First-principles data

4H-SiC, substitutional Hg on the Si site, 4H host, h site of the Si sublattice, +1 charge state, spin-3/2, near-C3v symmetry; HSE06 (remark: such values missed their lab check; not corrected for spin contamination; values under 150 MHz may be the supercell's); axial ZFS DSS from the spin-spin interaction alone 82 MHz; spin-spin ZFS parameter abs(ESS) 0.00 MHz
InGaZnO4 (space group P2/m), N on O's site next to N on O's site, Ga and Zn ordered in rows, charge +2, spin 1, on the O site with 2 Ga and 2 Zn at a mean 1.99 Å and the O site with 3 In and 1 Zn at a mean 2.12 Å, about C1 symmetry; r²SCAN on HSE06 geometries (remark: such values missed their lab check; the ground state is unsure; not corrected for spin contamination); axial ZFS DSS from the spin-spin interaction alone 20746 MHz; spin-spin ZFS parameter abs(ESS) 343 MHz
zircon (ZrSiO₄), Si vacancy, spin-1 center in the 0 charge state, symmetry close to C1; r²SCAN on HSE06 geometries (remark: such values missed their lab check; a lower, rearranged state exists; the state is in doubt; not corrected for spin contamination); axial ZFS DSS from the spin-spin interaction alone 53097 MHz; spin-spin ZFS parameter abs(ESS) 253 MHz
diamond (C), Na substitutional, q = -1, S = 1, near-C2v point group; HSE06 (remark: such values missed their lab check; not corrected for spin contamination); axial ZFS DSS from the spin-spin interaction alone -3133 MHz; spin-spin ZFS parameter abs(ESS) 836 MHz
cubic MgO (space group Fm-3m), complex formed by substitutional N on the O site and substitutional N on the O site, q = +2, S = 1, near-D2h (mmm) point group; r²SCAN on HSE06 geometries (remark: such values missed their lab check; not corrected for spin contamination; values under 150 MHz may be the supercell's); axial ZFS DSS from the spin-spin interaction alone 24348 MHz; spin-spin ZFS parameter abs(ESS) 17 MHz